Computed values

When InNbC2 [P63mc] is calculated with PBE, the mean electron effective mass is 0.51 electron masses.

When SnGe2N4 [Imma] (+1% biaxial strain in the (001) plane) is calculated with PBE, the mean electron effective mass is 0.14 electron masses.

We ran LDA on ordered ZnSe0.5Te0.5 [P3m1] and found that its mean electron effective mass is 0.08 electron masses.

When InSc3O6 [Pm] (4 GPa) is calculated with PBE, the mean electron effective mass is 0.53 electron masses.

We ran PBEsol on Ga2InN3 [R3] (ε_[0001] = -0.8%, uniaxial) and found that its mean electron effective mass is 0.10 electron masses.

When ilmenite NiTiO3 [R-3] is calculated with PBE (remark: doubtful), the mean electron effective mass is 2.50 electron masses.

We ran rev-vdW-DF2 on TiF2Cl2 [Cmmm] (remark: doubtful) and found that its mean electron effective mass is 1.46 electron masses.

We ran r2SCAN on Au2ZnSiS4 [I-42m] and found that its mean electron effective mass is 0.15 electron masses.

When ordered MoS0.25Se1.75 [P3m1] ((0001) biaxial strain, ε = +0.5%) is calculated with PBE+D3(BJ) (remark: doubtful), the mean electron effective mass is 0.62 electron masses.

When Al2PSb [R3m] (at 2 GPa) is calculated with PBEsol, the mean electron effective mass is 0.33 electron masses.

We ran r²SCAN+SOC on BaCaTi2O6 [Fm-3m] ((111) biaxial strain, ε = +1.5%) (remark: doubtful: the result may have an error that comes from the set-up or the analysis) and found that its mean electron effective mass is 0.63 electron masses.

We ran LDA on a freestanding sheet of gallium(II) telluride (GaTe) and found that its mean electron effective mass is 0.26 electron masses.

When LiBaGaP2 [I-4m2] is calculated with GLLB-SC, the mean electron effective mass is 0.37 electron masses.

We ran r²SCAN+D3(BJ) on In3Ga2AlSb6 [Cm] and found that its mean electron effective mass is 0.04 electron masses.

We ran GLLB-SC on cubic Sr2CdWO6 (2 GPa) and found that its mean electron effective mass is 3.40 electron masses.

We ran LDA on GeSi2N4 [P21/m] ((001) biaxial strain, ε = -1%) (remark: doubtful) and found that its mean electron effective mass is 0.58 electron masses.